transition-state theory on ωB97M(2)//PBE0-D3(BJ) run on gas-phase reaction BMe2(nBu) → BHMe2 + C4H8, C4H8: 1-butene (remark: not checked against measurements) finished: log10[k∞(200 °C)/s⁻¹] = -2.9, log10[k∞(300 °C)/s⁻¹] = -0.2, log10[k∞(400 °C)/s⁻¹] = 1.8
transition-state theory on ωB97M-V//PBE0-D3(BJ) run on gas-phase reaction SiHMe(OEt)2 → SiH2Me(OEt) + MeCHO (remark: not checked against measurements) finished: log10[k∞(200 °C)/s⁻¹] = -18.1, log10[k∞(300 °C)/s⁻¹] = -12.6, log10[k∞(400 °C)/s⁻¹] = -8.8
transition-state theory on ωB97M(2)//PBE0-D3(BJ) run on gas-phase reaction SnCl3(NEt2) → SnHCl3 + EtN=CHMe (remark: not checked against measurements) finished: log10[k∞(200 °C)/s⁻¹] = -12.2, log10[k∞(300 °C)/s⁻¹] = -7.7, log10[k∞(400 °C)/s⁻¹] = -4.6
transition-state theory on ωB97M-V//PBE0-D3(BJ) run on the gas-phase reaction SnH3(NEt2) → SnH3(NHEt) + C2H4 (remark: not checked against measurements) finished: log10[k∞(200 °C)/s⁻¹] = -15.7, log10[k∞(300 °C)/s⁻¹] = -10.6, log10[k∞(400 °C)/s⁻¹] = -7.0
transition-state theory on r2SCAN-D4//PBE0-D3(BJ) run on gas-phase reaction SrEt2 → SrHEt + C2H4 (remark: not checked against measurements; the saddle lies below the separated products) finished: log10[k∞(200 °C)/s⁻¹] = 4.7, log10[k∞(300 °C)/s⁻¹] = 6.2, log10[k∞(400 °C)/s⁻¹] = 7.3
transition-state theory on PBE0-D3(BJ) run on gas-phase reaction SbH2(NHtBu) → SbH2(NH2) + Me2C=CH2 (remark: not checked against measurements) finished: log10[k∞(200 °C)/s⁻¹] = -15.3, log10[k∞(300 °C)/s⁻¹] = -10.3, log10[k∞(400 °C)/s⁻¹] = -6.7
transition-state theory on ωB97M(2)//PBE0-D3(BJ) run on gas-phase reaction Hf(nPr)4 → HfH(nPr)3 + propene (remark: not checked against measurements; the saddle lies below the separated products) finished: log10[k∞(200 °C)/s⁻¹] = 0.0, log10[k∞(300 °C)/s⁻¹] = 2.3, log10[k∞(400 °C)/s⁻¹] = 3.9
transition-state theory on CCSD(T)//PBE0-D3(BJ) run on gas-phase reaction SnH3(NiPr2) → SnH2 + HNiPr2 (remark: not checked against measurements) finished: log10[k∞(200 °C)/s⁻¹] = -6.4, log10[k∞(300 °C)/s⁻¹] = -2.9, log10[k∞(400 °C)/s⁻¹] = -0.5
transition-state theory on ωB97M(2)//PBE0-D3(BJ) run on gas-phase reaction TaCl4(OiPr) → TaCl4(OH) + propene (remark: not checked against measurements) finished: log10[k∞(200 °C)/s⁻¹] = -2.7, log10[k∞(300 °C)/s⁻¹] = 0.2, log10[k∞(400 °C)/s⁻¹] = 2.3
transition-state theory on ωB97M(2)//PBE0-D3(BJ) run on gas-phase reaction Ti(NEtMe)(OMe)3 → TiH(OMe)3 + MeN=CHMe (remark: not checked against measurements) finished: log10[k∞(200 °C)/s⁻¹] = -7.3, log10[k∞(300 °C)/s⁻¹] = -3.8, log10[k∞(400 °C)/s⁻¹] = -1.3
transition-state theory on ωB97M-V//PBE0-D3(BJ) run on gas-phase reaction Mg(OEt)2 → Mg(OH)(OEt) + C2H4 (remark: not checked against measurements) finished: log10[k∞(200 °C)/s⁻¹] = -15.3, log10[k∞(300 °C)/s⁻¹] = -10.2, log10[k∞(400 °C)/s⁻¹] = -6.6
transition-state theory on CCSD(T)//PBE0-D3(BJ) run on gas-phase reaction GeH3(OMe) → GeH2 + MeOH (remark: not checked against measurements) finished: log10[k∞(200 °C)/s⁻¹] = -12.5, log10[k∞(300 °C)/s⁻¹] = -7.9, log10[k∞(400 °C)/s⁻¹] = -4.7
transition-state theory on ωB97M(2)//ωB97M-V run on the gas-phase reaction Mo(NtBu)2(OtBu)2 → Mo(NtBu)2(OH)(OtBu) + Me2C=CH2 (remark: not checked against measurements) finished: log10[k∞(200 °C)/s⁻¹] = -11.7, log10[k∞(300 °C)/s⁻¹] = -7.1, log10[k∞(400 °C)/s⁻¹] = -3.9
transition-state theory on CCSD(T)//PBE0-D3(BJ) run on the gas-phase reaction InH3 → InH + H2 (remark: not checked against measurements) finished: log10[k∞(200 °C)/s⁻¹] = -9.7, log10[k∞(300 °C)/s⁻¹] = -5.6, log10[k∞(400 °C)/s⁻¹] = -2.6
transition-state theory on CCSD(T)//PBE0-D3(BJ) run on gas-phase reaction Y(OEt)3 → Y(OH)(OEt)2 + C2H4 (remark: not checked against measurements) finished: log10[k∞(200 °C)/s⁻¹] = -17.9, log10[k∞(300 °C)/s⁻¹] = -12.4, log10[k∞(400 °C)/s⁻¹] = -8.5
transition-state theory on ωB97M(2)//PBE0-D3(BJ) run on gas-phase reaction TaH(OMe)4 → Ta(OMe)3 + MeOH (remark: not checked against measurements; the saddle lies below the separated products) finished: log10[k∞(200 °C)/s⁻¹] = -12.1, log10[k∞(300 °C)/s⁻¹] = -7.6, log10[k∞(400 °C)/s⁻¹] = -4.4
transition-state theory on ωB97M(2)//PBE0-D3(BJ) run on the gas-phase reaction B(OEt)3 → BH(OEt)2 + MeCHO (remark: not checked against measurements) finished: log10[k∞(200 °C)/s⁻¹] = -18.3, log10[k∞(300 °C)/s⁻¹] = -12.6, log10[k∞(400 °C)/s⁻¹] = -8.7
transition-state theory on ωB97M-V//PBE0-D3(BJ) run on gas-phase reaction V(NEtMe)4 → VH(NEtMe)3 + MeN=CHMe (remark: not checked against measurements) finished: log10[k∞(200 °C)/s⁻¹] = -9.2, log10[k∞(300 °C)/s⁻¹] = -5.3, log10[k∞(400 °C)/s⁻¹] = -2.6
transition-state theory on PBE0-D3(BJ)//ωB97M-V run on gas-phase reaction Zr(iPr)4 → ZrH(iPr)3 + propene (remark: not checked against measurements; the saddle lies below the separated products) finished: log10[k∞(200 °C)/s⁻¹] = -0.5, log10[k∞(300 °C)/s⁻¹] = 1.7, log10[k∞(400 °C)/s⁻¹] = 3.3
transition-state theory on ωB97M(2)//PBE0-D3(BJ) run on gas-phase reaction Sc(OtBu)3 → Sc(OH)(OtBu)2 + Me2C=CH2 (remark: not checked against measurements) finished: log10[k∞(200 °C)/s⁻¹] = -17.5, log10[k∞(300 °C)/s⁻¹] = -12.2, log10[k∞(400 °C)/s⁻¹] = -8.5
transition-state theory on ωB97M-V run on gas-phase reaction GeH3(nPr) → GeH4 + propene (remark: not checked against measurements) finished: log10[k∞(200 °C)/s⁻¹] = -24.1, log10[k∞(300 °C)/s⁻¹] = -17.6, log10[k∞(400 °C)/s⁻¹] = -12.9
transition-state theory on PBE0-D3(BJ) run on gas-phase reaction SiH2(NMe2)2 → SiH3(NMe2) + MeN=CH2 (remark: not checked against measurements) finished: log10[k∞(200 °C)/s⁻¹] = -18.6, log10[k∞(300 °C)/s⁻¹] = -13.1, log10[k∞(400 °C)/s⁻¹] = -9.2
transition-state theory on CCSD(T)//PBE0-D3(BJ) run on gas-phase reaction Sc(OiPr)3 → ScH(OiPr)2 + Me2CO (remark: not checked against measurements; the saddle lies below the separated products; a lower saddle may have been missed) finished: log10[k∞(200 °C)/s⁻¹] = -7.2, log10[k∞(300 °C)/s⁻¹] = -2.5, log10[k∞(400 °C)/s⁻¹] = 0.7
transition-state theory on r2SCAN-D4//PBE0-D3(BJ) run on gas-phase reaction Bi(OEt)3 → Bi(OH)(OEt)2 + C2H4 (remark: not checked against measurements) finished: log10[k∞(200 °C)/s⁻¹] = -12.3, log10[k∞(300 °C)/s⁻¹] = -7.7, log10[k∞(400 °C)/s⁻¹] = -4.5